clean Si(001)-2×1, gain peak (mostly the Si-H stretch of SiH2 bonded to C and Si) in the infrared difference spectrum (after less before, reacting groups only, field normal to the surface, 20 cm-1 line width) of the step SiH3CH3(g) → SiH2CH3* + H* (at the two atoms of one dimer (bare Si and bare Si)), 2.4 nm² cell
functional: r2SCAN+rVV10
remark: the product may have lower forms
harmonic wavenumber: 2193 cm-1

(0001)-oriented β-Si3N4 with 6.0 NH2 and 6.0 NH surface species per nm², band of the bend of CH bonded to two C and Hf (mixed with the C-C stretch of CH bonded to two C and Hf; the highest in wavenumber of 5 such; 2 modes per cell) at the reacting site after the step N-H* + HfCp(NMe2)3 → N-Hf(C5H5)(NMe2)2* + HNMe2, in-plane cell area of 1.5 nm²
functional: rev-vdW-DF2
remark: such values missed their lab check in r2SCAN+rVV10; the product may have lower forms
harmonic wavenumber (intensity-weighted mean): 1425 cm-1

OH-terminated α-cristobalite SiO2(101) with 4.9 single Si-OH groups per nm², band of the O-H stretch of weakly hydrogen-bonded OH bonded to Si (one mode per cell) at the reacting site before the step O-H* + GaMe3 → O-GaMe2* + CH4, in-plane cell area of 1.6 nm²
functional: r2SCAN+rVV10
remark: such values missed their lab check in r2SCAN+rVV10
harmonic wavenumber: 3697 cm-1
harmonic wavenumber with D in place of H: 2693 cm-1

hydroxylated monoclinic HfO2(-111) with terminal and bridging OH densities of 2.3 and 2.3 nm⁻² respectively, band of the Hf-O stretch of OH bonded to two Hf (mixed with the skeletal bend at Hf bonded to three Cl and three O; one mode per cell) at the reacting site before the step O-H* + O-HfCl3* → (O)2HfCl2* + HCl (earlier: HfCl4 binds at O-H and loses Cl as HCl), in-plane cell area of 1.3 nm²
functional: r2SCAN+rVV10
remark: such values missed their lab check in r2SCAN+rVV10; less sure, as it couples to atoms that were held
harmonic wavenumber: 438 cm-1
harmonic wavenumber with D in place of H: 424 cm-1

hydroxylated h-La2O3(0001) (10.0 OH nm⁻²), band of the O-H stretch of hydrogen-bonded OH bonded to three La (one mode per cell), in-plane cell area of 1.2 nm²
functional: r2SCAN+rVV10
remark: such values missed their lab check in r2SCAN+rVV10; one of several forms of this termination
harmonic wavenumber: 3085 cm-1
harmonic wavenumber with D in place of H: 2252 cm-1

hydroxylated α-Al2O3(0001) (15.3 bridging OH/nm²), band of the bend of OH bonded to two Al (the higher in wavenumber of 2 such; 4 modes per cell) at the reacting site before the step O-H* + Hf(OMe)4 → O-Hf(OMe)3* + MeOH, in-plane cell area of 1.4 nm²
functional: r2SCAN+rVV10
remark: such values missed their lab check in r2SCAN+rVV10
harmonic wavenumber (intensity-weighted mean): 941 cm-1
harmonic wavenumber with D in place of H: 708 cm-1

otherwise H-covered Ge(110), band of the rock of PH2 bonded to Ge (one mode per cell) at the reacting site after the step PH3(g) → PH2* + H* (at two bonded surface atoms (bare Ge and bare Ge)), 1.4 nm² cell
functional: r2SCAN+rVV10
remark: the product may have lower forms
harmonic wavenumber: 665 cm-1
harmonic wavenumber with D in place of H: 479 cm-1

zinc-blende InP, (C_P + H_i) complex, charge 0, C3v symmetry, local vibrational mode: the 3rd highest of 4, 2-fold degenerate
functional: RPBE at r2SCAN's lattice
harmonic wavenumber (64-site cell, one k-point): 517 cm-1

4H-SiC (P6_3mc, hexagonal), (C_i + O_i) complex, 4H polytype, charge 0, C1 symmetry, local vibrational mode: the 3rd highest of 6, shared by the defect's C and O
functional: HSE06 at r2SCAN's lattice
harmonic wavenumber: 1046 cm-1

zinc-blende GaAs (F-43m), N on As's site next to interstitial H, charge +1, C3v symmetry, local vibrational mode: the 2nd highest of 4, a bend or wag of H across its bond to N, 2-fold degenerate
functional: RPBE at r2SCAN's lattice
harmonic wavenumber (64-site cell, one k-point): 867 cm-1

bare AlN(10-10), band of the antisymmetric N-C stretch of CH3 bonded to N (mixed with the skeletal bend at Al bonded to four N; one mode per cell) at the reacting site after the step SiMe3(NMe2) → SiMe3* + NMe2*, in-plane cell area of 0.9 nm²
functional: r2SCAN+rVV10
remark: the product may have lower forms
harmonic wavenumber: 1167 cm-1
harmonic wavenumber with D in place of H: 1164 cm-1

gaseous CuCl(OH), name: chloro(hydroxo)copper
functional: ωB97X-D3(BJ)
harmonic wavenumber (mode 1 of 6 in ascending order): 71 cm-1
harmonic wavenumber (mode 2 of 6 in ascending order): 150 cm-1
harmonic wavenumber (mode 3 of 6 in ascending order): 411 cm-1
harmonic wavenumber (mode 4 of 6 in ascending order): 673 cm-1
harmonic wavenumber (mode 5 of 6 in ascending order): 713 cm-1
harmonic wavenumber (mode 6 of 6 in ascending order): 3864 cm-1